First-principles data

zincblende AsGa (F-43m, no. 216), point defect Os_Ga, charge 0, spin 1/2, about C3v symmetry, nucleus: As with 4 Ga at 2.45 to 2.46 Å, 6.24 Å from the atom with the most spin, mean of 3 alike by DD-PBE0 on HSE06 geometries (remark: sensitive to the k-mesh; the isotropic part lacks core polarization) => ⁷⁵As isotropic hfcc 73.8 MHz, ⁷⁵As anisotropic HFCC (A∥ − A_iso)/2 5.82 MHz